{"compound": "In6Ga2Se5S3", "space_group": "P3m1, trigonal", "system": "Pb incorporated on the In sublattice (Pb_In) (site 4 of 6), 16.7% Pb", "method": "PBE+D3(BJ)", "lattice constant a [Å]": 3.903, "lattice constant c [Å]": 32.59, "mean distance from the doped site to its 4 nearest neighbours [Å]": 2.829, "change in volume per atom [%]": 0.231}
{"compound": "Pt2GeSi", "system": "(100)-oriented film, about 7 Å thick ({110} on the underlying tetragonal axes)", "method": "DFT-PBEsol", "lattice constant a [Å]": 4.904, "lattice constant b [Å]": 5.015, "mean distance to the nearest neighbour [Å]": 2.458, "height between the outermost atoms [Å]": 5.173}
{"compound": "CdAs2", "space_group": "I4122, tetragonal", "method": "DFT-PBEsol", "lattice constant a [Å]": 7.952, "lattice constant c [Å]": 4.664, "density [g/cm³]": 5.907, "mean distance to the nearest neighbour [Å]": 2.528, "mean distance from As to its 4 nearest neighbours [Å]": 2.568, "experimental value": "a = 7.954, c = 4.678 Å (tetragonal, 300 K), density 5.88 g/cm³ (tetragonal)"}
{"compound": "FeCo2Ni", "space_group": "P4/mmm, tetragonal", "system": "Au incorporated on the Ni sublattice (Au_Ni), 25% Au", "method": "DFT-PBEsol", "lattice constant a [Å]": 3.528, "lattice constant c [Å]": 3.536, "mean distance from the doped site to its 12 nearest neighbours [Å]": 2.556, "change in volume per atom [%]": 4.155}
{"compound": "TiRu3O8", "space_group": "Cmmm, orthorhombic", "system": "N incorporated on the O sublattice (N_O) (site 3 of 3), 1 in 16", "method": "DFT-PBEsol", "lattice constant a [Å]": 6.593, "lattice constant b [Å]": 6.591, "lattice constant c [Å]": 5.731, "mean distance from the doped site to its 3 nearest neighbours [Å]": 1.875, "change in volume per atom [%]": -0.098}
{"compound": "Li7VAs4", "space_group": "C2/c, monoclinic", "system": "Te incorporated on the As sublattice (Te_As) (site 2 of 2), 1 in 8", "method": "DFT-PBEsol", "lattice constant a [Å]": 13.45, "lattice constant b [Å]": 6.076, "lattice constant c [Å]": 12.05, "mean distance from the doped site to its 8 nearest neighbours [Å]": 2.741, "change in volume per atom [%]": 3.202}
{"compound": "CdHgSTe", "space_group": "Pmm2, orthorhombic", "system": "I incorporated on the Te sublattice (I_Te) (next to 2 Cd and 2 Hg), 1 in 8", "method": "DFT-PBE", "lattice constant a [Å]": 4.435, "lattice constant b [Å]": 4.519, "lattice constant c [Å]": 12.66, "mean distance from the doped site to its 4 nearest neighbours [Å]": 3.161, "change in volume per atom [%]": 1.639}
{"compound": "BeNi", "space_group": "P4/mmm", "system": "under -0.8% of biaxial strain in the (001) plane", "method": "DFT-PBEsol", "lattice constant a [Å]": 2.563, "lattice constant c [Å]": 2.618}
{"compound": "MgCuO2", "space_group": "P21/m, monoclinic", "system": "Ga incorporated on the Cu sublattice (Ga_Cu) (site 2 of 2), 1 in 8", "method": "DFT (r2SCAN)", "lattice constant a [Å]": 7.432, "lattice constant b [Å]": 2.872, "lattice constant c [Å]": 7.496, "mean distance from the doped site to its 4 nearest neighbours [Å]": 1.941, "change in volume per atom [%]": 0.595}
{"compound": "HgZnSSe", "space_group": "P3m1, trigonal", "system": "I incorporated on the Se sublattice (I_Se) (site 2 of 3), 1 in 9", "method": "DFT-PBEsol", "lattice constant a [Å]": 4.080, "lattice constant c [Å]": 20.37, "mean distance from the doped site to its 4 nearest neighbours [Å]": 2.827, "change in volume per atom [%]": 2.616}
{"compound": "TiO2", "space_group": "Pnma, orthorhombic", "method": "DFT-PBEsol", "lattice constant a [Å]": 5.915, "lattice constant b [Å]": 3.720, "lattice constant c [Å]": 9.028}
{"compound": "Hf2SSe2Te", "space_group": "P3m1, trigonal", "system": "As incorporated on the Te sublattice (As_Te), 1 in 4", "method": "PBE+D3(BJ)", "lattice constant a [Å]": 3.603, "lattice constant c [Å]": 12.56, "mean distance from the doped site to its 3 nearest neighbours [Å]": 2.717, "change in volume per atom [%]": -2.185}
{"compound": "Si3AsP2", "system": "sheet", "method": "DFT-PBEsol", "remark": "doubtful: the k-mesh, or the interpolation on it, may be too coarse", "lattice constant a [Å]": 3.594, "lattice constant b [Å]": 20.47}
{"compound": "RuIrCu6Al8", "space_group": "Cmmm, orthorhombic", "method": "DFT-PBE", "lattice constant a [Å]": 6.012, "lattice constant b [Å]": 23.03, "lattice constant c [Å]": 3.111}
{"compound": "Li2CuTeS3I", "space_group": "Cm, monoclinic", "method": "DFT-PBE", "lattice constant a [Å]": 8.780, "lattice constant b [Å]": 7.605, "lattice constant c [Å]": 5.829, "density [g/cm³]": 3.662, "mean distance to the nearest neighbour [Å]": 2.420, "β of the conventional cell [°]": 93.97}
{"compound": "Li2Ag5", "space_group": "C2/m, monoclinic", "method": "DFT-PBE", "lattice constant a [Å]": 9.716, "lattice constant b [Å]": 2.978, "lattice constant c [Å]": 8.245, "density [g/cm³]": 7.713, "mean distance to the nearest neighbour [Å]": 2.779, "β of the conventional cell [°]": 93.18}
{"compound": "MgAl", "space_group": "R-3m", "method": "DFT-PBE", "lattice constant a [Å]": 3.054, "lattice constant c [Å]": 14.51}
{"compound": "Al2B3N5", "space_group": "Cm, monoclinic", "system": "Si incorporated on the B sublattice (Si_B) (site 2 of 3), 11.1% Si", "method": "DFT-PBEsol", "lattice constant a [Å]": 9.138, "lattice constant b [Å]": 2.783, "lattice constant c [Å]": 6.936, "mean distance from the doped site to its 4 nearest neighbours [Å]": 1.761, "change in volume per atom [%]": 3.015}
{"compound": "Sn2SeTe", "space_group": "R-3m, rhombohedral", "system": "I incorporated on the Te sublattice (I_Te), 25% I", "method": "DFT-PBE", "lattice constant a [Å]": 4.337, "lattice constant c [Å]": 45.60, "mean distance from the doped site to its 6 nearest neighbours [Å]": 3.446, "change in volume per atom [%]": 2.676}
{"compound": "In2AsSb", "space_group": "P3m1", "system": "Te substituting for Sb (site 1 of 3), 1 in 9", "method": "DFT (r2SCAN)", "lattice constant a [Å]": 4.501, "lattice constant c [Å]": 21.95, "mean distance from the doped site to its 4 nearest neighbours [Å]": 2.927, "change in volume per atom [%]": 0.836}
{"compound": "GeSi7", "space_group": "R3", "method": "DFT-PBEsol", "lattice constant a [Å]": 9.394, "lattice constant c [Å]": 5.742}
{"compound": "Fe2CoNi2", "space_group": "I4/mmm, tetragonal", "system": "Ga incorporated on the Ni sublattice (Ga_Ni), 1 in 10", "method": "DFT-PBEsol", "lattice constant a [Å]": 2.476, "lattice constant c [Å]": 17.55, "mean distance from the doped site to its 12 nearest neighbours [Å]": 2.508, "change in volume per atom [%]": 0.900}
{"compound": "TaNb2N3", "space_group": "R32, rhombohedral", "system": "under -1% of biaxial strain in the (0001) plane", "method": "DFT-PBEsol", "lattice constant a [Å]": 5.026, "lattice constant c [Å]": 8.620}
{"compound": "KNaTaNbO6", "space_group": "Pmmm, orthorhombic", "system": "Ti incorporated on the Nb sublattice (Ti_Nb), 1 in 4", "method": "DFT-PBEsol", "lattice constant a [Å]": 3.959, "lattice constant b [Å]": 5.597, "lattice constant c [Å]": 5.604, "mean distance from the doped site to its 6 nearest neighbours [Å]": 1.975, "change in volume per atom [%]": -0.555}
{"compound": "Sc4InN5", "space_group": "I4/m, tetragonal", "system": "Mn incorporated on the Sc sublattice (Mn_Sc), 1 in 12", "method": "DFT-PBE", "lattice constant a [Å]": 7.174, "lattice constant c [Å]": 4.520, "mean distance from the doped site to its 6 nearest neighbours [Å]": 2.170, "change in volume per atom [%]": -1.778}
{"compound": "ZrGeO4", "space_group": "I-4m2, tetragonal", "system": "Nb incorporated on the Zr sublattice (Nb_Zr), 1 in 5", "method": "DFT (LDA)", "lattice constant a [Å]": 3.790, "lattice constant c [Å]": 10.15, "mean distance from the doped site to its 6 nearest neighbours [Å]": 2.002, "change in volume per atom [%]": -0.384}
{"compound": "Ca2TeSe", "space_group": "P4/mmm", "system": "S substituting for Se (site 1 of 3), 1 in 8", "method": "DFT-PBEsol", "lattice constant a [Å]": 4.314, "lattice constant c [Å]": 24.25, "mean distance from the doped site to its 6 nearest neighbours [Å]": 2.972, "change in volume per atom [%]": -0.606}
{"compound": "pyrite-type RhSe2", "space_group": "Pa-3, cubic", "method": "DFT-PBE", "lattice constant a [Å]": 6.096, "experimental value": "a = 6.002 Å (pyrite, 66.7 at.% Se, X-ray powder diffraction)"}
{"compound": "zinc-blende ZnS", "space_group": "F-43m", "system": "N substituting for S, 1 in 16", "method": "DFT (r2SCAN)", "lattice constant a [Å]": 5.330, "mean distance from the doped site to its 4 nearest neighbours [Å]": 1.954, "change in volume per atom [%]": -3.268}
{"compound": "ScAl", "space_group": "R-3m, rhombohedral", "system": "Cd incorporated on the Al sublattice (Cd_Al), under +4.5% of biaxial strain in the (111) plane, 1 in 16", "method": "DFT-PBEsol", "lattice constant a [Å]": 4.943, "lattice constant c [Å]": 5.776, "mean distance from the doped site to its 8 nearest neighbours [Å]": 3.008, "change in volume per atom [%]": 0.244}
{"compound": "InGa3Sb4", "space_group": "R3m, rhombohedral", "system": "Se incorporated on the Sb sublattice (Se_Sb) (site 2 of 4), 1 in 16", "method": "DFT-PBE", "lattice constant a [Å]": 4.482, "lattice constant c [Å]": 43.62, "mean distance from the doped site to its 4 nearest neighbours [Å]": 2.697, "change in volume per atom [%]": -0.050}
{"compound": "B1 HfN", "method": "DFT-PBEsol", "lattice constant a [Å]": 4.490, "density [g/cm³]": 14.12, "mean distance to the nearest neighbour [Å]": 2.245, "shortest distance between two atoms [Å]": 2.245, "experimental value": "a = 4.518 Å (fcc), density 13.94 g/cm³ (cubic, theoretical (X-ray) density)"}